## Cd₂BiPTe₆ in P31m
BLYP results
remark: doubtful: it includes the strain energy of another functional's geometry
enthalpy of formation: 0.00 eV atom⁻¹

## PbTiO₂S in P4mm
SevenNet-l3i5 (machine-learned potential) results
enthalpy of formation: -1.85 eV atom⁻¹